With LC-ωPBE-D3(BJ)/SMD//B3LYP-D4 with no outer waters, we obtain for the aqueous conversion of [MoO(O2)2(H2O)2] (distorted pentagonal bipyramidal, singlet, ligand bound by 4 O) to [MoO(O2)2(H2O)] (pentagonal pyramidal, singlet, ligand bound by 4 O) (balanced by liquid water; ligand, in any protonation state: peroxide) (remark: not checked against measurements) a standard ΔG at 25 °C of -1.2 kJ/mol. Calculations on the aqueous conversion of [Hf(C3H2O4)2(H2O)3] (distorted pentagonal bipyramidal, singlet, ligand bound by 4 carboxyl O) to [Hf(C3H2O4)(C3H3O4)(OH)(H2O)2] (pentagonal bipyramidal, singlet, ligand bound by 4 carboxyl O, protonated at carboxyl O) (balanced by liquid water; ligand, in any protonation state: malonate) with r2SCAN-D4/SMD//B3LYP-D4 with no outer waters (remark: not checked against measurements) yield a standard ΔG at 25 °C of 3.0 kJ/mol. Calculations on the aqueous conversion of [Sn(OH)(H2O)5]³⁺ (octahedral, singlet) to [Sn(OH)(H2O)6]³⁺ (pentagonal bipyramidal, singlet) (balanced by liquid water) with PBE0-D3(BJ)/SMD//B3LYP-D4 with no outer waters (remark: not checked against measurements) yield a standard ΔG at 25 °C of 10.2 kJ/mol. Calculations on the aqueous conversion of [Co(C3H4N2)(OH)(H2O)4]⁺ (octahedral, quartet, ligand bound by 1 ring N, protonated at ring N) to [Co(C3H4N2)(OH)(H2O)3]⁺ (trigonal bipyramidal, quartet, ligand bound by 1 ring N, protonated at ring N) (balanced by liquid water; ligand, in any protonation state: imidazole) with ωB97M-V/SMD//B3LYP-D4 with no outer waters (remark: not checked against measurements) yield a standard ΔG at 25 °C of 4.6 kJ/mol. Calculations on the aqueous conversion of [WO(C4H4O6)(OH)2(H2O)] (distorted octahedral, singlet, ligand bound by 1 alcohol O and 1 carboxyl O, protonated at alcohol O and carboxyl O) to [WO(C4H4O6)(OH)2] (octahedral, singlet, ligand bound by 1 alcohol O and 2 carboxyl O, protonated at alcohol O and carboxyl O) (balanced by liquid water; ligand, in any protonation state: L-tartrate) with r2SCAN-D4/SMD//B3LYP-D4 with no outer waters (remark: not checked against measurements) yield a standard ΔG at 25 °C of 3.0 kJ/mol. Calculations on the aqueous conversion of [TaO(C3H7NO2)(OH)3(H2O)] (distorted octahedral, singlet, ligand bound by 1 carboxyl O, protonated at amine N) to [TaO(C3H6NO2)(OH)2] (square pyramidal, singlet, ligand bound by 1 amine N and 1 carboxyl O) (balanced by liquid water; ligand, in any protonation state: L-alaninate) with r2SCAN-D4/SMD//B3LYP-D4 with no outer waters (remark: not checked against measurements) yield a standard ΔG at 25 °C of 11.5 kJ/mol. With r2SCAN-D4/SMD//B3LYP-D4 with no outer waters, we obtain for the aqueous conversion of [Ni(NH3)4(H2O)2]²⁺ (octahedral, triplet) to [Ni(NH3)4(H2O)]²⁺ (square pyramidal, triplet) (mass-balanced with liquid-phase water) (remark: not checked against measurements) a standard ΔG at 25 °C of 17.2 kJ/mol. With LC-ωPBE-D3(BJ)/SMD//B3LYP-D4 with no outer waters, we obtain for the aqueous conversion of [Ca(H3SiO4)(H2O)6]⁺ (pentagonal bipyramidal, singlet, ligand bound by 1 O, protonated at O ×3) to [Ca(H3SiO4)(H2O)5]⁺ (octahedral, singlet, ligand bound by 1 O, protonated at O ×3) (balanced by liquid water; ligand, in any protonation state: silicate) (remark: not checked against measurements) a standard ΔG at 25 °C of -5.5 kJ/mol.